Simulation summary

| Crystal | Space group | Functional | Result |
|---|---|---|---|
| LiYSTe | P3m1 | HISS | effective mass of electrons 0.72 mₑ |
| Ga₅AlN₄P₂ | P3m1 | GGA-PBEsol | formation energy -0.40 eV atom⁻¹ |